Simulation summary

At the r2SCAN+rVV10 level, Hf3 Sc1 Te2 (C2/m, monoclinic) shows a heat of formation of -0.73 eV per atom.

At the r2SCAN level, KNaS (P-43m) shows a heat of formation of -1.23 eV per atom.

According to r2SCAN+U, O7 V3 (P2$_1$/m, monoclinic) has a heat of formation of -2.27 eV per atom. As measured, O7 V3 (C2/c) has a formation enthalpy of -2327.9 kJ/mol (298 K).

According to r2SCAN, Ag31 In9 Sm8 (R3m, rhombohedral) has a heat of formation of -0.26 eV per atom.

At the r2SCAN level, Ga1 Mg1 O4 Sc1 (R3m, rhombohedral) shows a heat of formation of -2.95 eV per atom.

According to r2SCAN+rVV10, Cl1 Tl1 (P6$_3$/mmc, hexagonal) has a heat of formation of -1.08 eV per atom. Experiment gives Cl1 Tl1 (Pm-3m) a formation enthalpy of -204.1 kJ/mol, or -1.058 eV/atom (298 K).

According to PBE, F5 I1 Pb3 (Cm, monoclinic) has a heat of formation of -2.05 eV per atom.

According to r2SCAN+U, Fe2 O6 Ti1 (P312, trigonal) has a heat of formation of -1.87 eV per atom.

According to r2SCAN+rVV10, Cl2 H1 K1 V1 (Cmcm, orthorhombic) has a heat of formation of -1.47 eV per atom.

At the r2SCAN level, Fe2 P2 Zr1 (Pnma, orthorhombic) (without spin polarization) shows a heat of formation of -0.82 eV per atom.

At the r2SCAN level, B3 C1 N2 Na1 (Pm, monoclinic) (without spin polarization) shows a heat of formation of -0.86 eV per atom.

According to r2SCAN, As2 Cu2 K3 Na1 (Pmm2, orthorhombic) has a heat of formation of -0.43 eV per atom.

At the r2SCAN level, Ni1 S6 Ti3 (P$\bar{3}$1c, trigonal) shows a heat of formation of -1.40 eV per atom.

At the r2SCAN level, O4 Ti1 V1 (Pca2$_1$, orthorhombic) shows a heat of formation of -2.87 eV per atom.

At the r2SCAN+U level, Cl2 Mn1 (Pn$\bar{3}$m, cubic) shows a heat of formation of -1.47 eV per atom. When Cl2 Mn1 (R-3m) is measured, the formation enthalpy is -482.4 kJ/mol, or -1.667 eV/atom (298 K).

According to HSEsol, Au3 Cs1 S2 (C2, monoclinic) has a heat of formation of -0.48 eV per atom.

At the HSE06 level, Ba1 O3 S1 (P2$_1$/m, monoclinic) shows a heat of formation of -2.25 eV per atom. As measured, it has a formation enthalpy of -282.5 kcal/mol (298 K).

At the r2SCAN level, TcSi2 (Fm-3m) shows a heat of formation of 0.05 eV per atom.

At the r2SCAN level, Co4 Li1 O8 (F$\bar{4}$3m, cubic) shows a heat of formation of -1.27 eV per atom.

According to r2SCAN, Mg3 P4 Sn2 Te1 (P1, triclinic) has a heat of formation of -0.50 eV per atom.

At the PBE level, Ba2 Bi3 (Fmmm, orthorhombic) shows a heat of formation of -0.78 eV per atom.

According to r2SCAN+U, Cs2 F5 Ni1 (P4/mmm, tetragonal) has a heat of formation of -2.57 eV per atom.

At the r2SCAN+U level, Ba1 Nd2 Ni1 O5 (Immm, orthorhombic) shows a heat of formation of -3.00 eV per atom.

At the PBE level, B2 Ba1 O5 Zn1 (C2, monoclinic) shows a heat of formation of -2.41 eV per atom.